triclinic C8H6N2O2Te4 in P-1, +1% (010) biaxial strain
functional: rVV10
mean density of states in a window of roughly ±0.4 eV centred on EF: 0.108 states/eV per atom
elastic strain energy: 0.231 meV atom⁻¹
mean in-plane normal stress in the tension-positive convention: 0.278 GPa

Cu3VSe4 in Imm2
functional: r2SCAN
mean density of states in a window of roughly ±0.4 eV centred on EF: 0.427 states/eV per atom